First-principles data

[r2SCAN] Ca₃In₂Ge₃ (No. 63): Im ε_inter at ħω = 0.5 eV = 35, Im ε_inter at ħω = 0.75 eV = 33, Im ε_inter at ħω = 1 eV = 21, Im ε_inter at ħω = 1.25 eV = 20, Im ε_inter at ħω = 1.5 eV = 19, Im ε_inter at ħω = 2 eV = 25